First-principles data

When beryllium lithium fluoride (BeLi2F4) (I-42m, no. 121) is calculated with PBEsol+D3(BJ), the effective mass of electrons is 0.74 mₑ. We ran HSE12 on monoclinic Cu2SiS3 (+3% biaxial (001) strain at constant perpendicular cell length) and found that its effective mass of electrons is 0.26 mₑ. When InAsO4 (P21/c) is calculated with vdW-DF-cx, the effective mass of electrons is 0.19 mₑ. When sodium copper cadmium sulfide (NaCuCdS2) (P3m1, no. 156) is calculated with r2SCAN+rVV10, the effective mass of electrons is 0.17 mₑ. When magnesium gallium tin oxide (MgGa2SnO6) (P-3m1, no. 164) is calculated with MS2, the effective mass of electrons is 0.29 mₑ. When lead tin oxide (Pb2Sn3O8) (C2/m, no. 12) is calculated with revTPSS, the effective mass of electrons is 0.37 mₑ. We ran DFT (r2SCAN) on RbPbGeO3F (P-6m2) and found that its effective mass of electrons is 0.93 mₑ. When C2N2Te3 (Pnma, no. 62) is calculated with DFT (r2SCAN), the effective mass of electrons is 0.63 mₑ. When rubidium lanthanum bismuth telluride (Rb2LaBiTe4) (P2/m, no. 10) (under 1 GPa pressure) is calculated with hybrid DFT (HSE06) (remark: doubtful), the effective mass of electrons is 0.26 mₑ. When AgNCO (Cm, no. 8) is calculated with TASK, the effective mass of electrons is 1.02 mₑ. When C6H12S2 (P-1, no. 2) is calculated with r2SCAN+D3(BJ) (remark: doubtful), the effective mass of electrons is 4.28 mₑ. When C8H8OS2 (P-1, no. 2) (+1% (001) biaxial strain) is calculated with DFT (LDA), the effective mass of electrons is 5.01 mₑ.